DFT results

1. vanadium nitride (space group P-6m2), sodium interstitial: optB86b-vdW on r2SCAN geometries (remark: not checked against measurements; a structure wasn't relaxed in its final electronic state) dissolution energy of Na, referenced to bulk Na 11.50 eV
2. gas-phase ligand exchange Rh(C2H4)2(acac) + GeH4 → RhH(C2H4)2 + GeH3OC(CH3)(CHC(CH3)(O)), acac: acetylacetonate: PW6B95-D3(BJ)//ωB97X-D3(BJ) (remark: not checked against measurements; a far lower saddle may exist) singlet TS enthalpy at 298 K with respect to the isolated reactants (step 2 of 2) 130.7 kJ/mol
3. amorphous In-Ga-Zn-O (In:Ga:Zn = 1:4:1), O atom (neighbours Ga at 1.84 Å (which has 5 O), Ga at 1.89 Å (5 O), Ga at 2.01 Å (6 O)), defect-free, quenched sample 3, 1 eV broadening, energy scale calibrated to ZnO's measured peak: r2SCAN with a full core hole (remark: not checked against measurements; a learned potential made the glass) O K-edge XAS peak cross-section (1st of 3 peaks) 1.03 Mb, cross section at the 2nd of 3 maxima in the O K-edge NEXAFS 0.91 Mb, photoabsorption cross-section σ at the 3rd of 3 O K-edge peaks 0.92 Mb
4. OH on Se's site in free-standing monolayer GeSe (puckered): r2SCAN+rVV10 + spin-orbit coupling (remark: such values missed their lab check) (1−/1+) level relative to the valence band maximum 0.60 eV, (1−/1+) level's depth below the conduction band minimum 0.97 eV, Fermi-level position of the +1/-1 charge-state transition, with the vacuum level as zero -4.37 eV